Calculated properties

We ran HSE06 on r2SCAN+rVV10 geometries on antipolar orthorhombic (Pbca) ZrO2 doped with 6.25 cat.% Y, charge-compensated by oxygen vacancies on 1.56% of the O sites (epitaxially strained to the (001) plane of the polar phase at 0% biaxial strain, in its own lowest-energy orientation, single Zr30Y2O63 SQS) (remark: not checked against measurements) and found that its offset of the highest occupied level from that of the polar Pca2_1 film, aligned at the anions is -0.11 eV and its conduction band minimum relative to that of the polar Pca21 film (aligned at the anions) is -0.02 eV.

We ran HSE06 on r2SCAN+rVV10 geometries on antipolar orthorhombic (Pbca) HfO2 doped with 3.12 cat.% Sr, charge-compensated by oxygen vacancies on 1.56% of the O sites (epitaxially strained to the (001) plane of the polar phase at +3% biaxial strain, in its own lowest-energy orientation, single Hf31SrO63 SQS) (remark: not checked against measurements) and found that its offset of the highest occupied level from that of the polar Pca2_1 film, aligned at the anions is -0.14 eV and its conduction band minimum relative to that of the polar Pca21 film (aligned at the anions) is 0.52 eV.

We ran HSE06 on r2SCAN+rVV10 geometries on P21/c HfO2 with 6.25% of the cations replaced by Al, charge-balanced by O vacancies at 1.56% site concentration (epitaxially strained to the (001) plane of the polar phase at -2% biaxial strain, in its own lowest-energy orientation, single Hf30Al2O63 SQS) (remark: not checked against measurements) and found that its offset of the highest occupied level from that of the polar Pca2_1 film, aligned at the anions is -0.06 eV and its conduction band minimum relative to that of the polar Pca21 film (aligned at the anions) is 0.01 eV.

We ran HSE06 on r2SCAN+rVV10 geometries on the tetragonal (P42/nmc) phase of HfO2 doped with Ba on 3.12% of cation sites, with 1.56% of the O sites vacant for charge compensation (epitaxially strained to the (001) plane of the polar phase at +1% biaxial strain, in its own lowest-energy orientation, single Hf31BaO63 SQS) (remark: not checked against measurements; the tetragonal cell is distorted, and is tetragonal only on average) and found that its offset of the highest occupied level from that of the polar Pca2_1 film, aligned at the anions is -0.11 eV and its conduction band minimum relative to that of the polar Pca21 film (aligned at the anions) is 0.34 eV.